{"compound": "InGa3Al4", "space_group": "Pm, monoclinic", "method": "GGA-PBEsol", "remark": "doubtful: the cell and its end members may not have kept one structure", "mixing energy relative to GaAl and InAl in the Pm structure [meV/atom]": 23.32}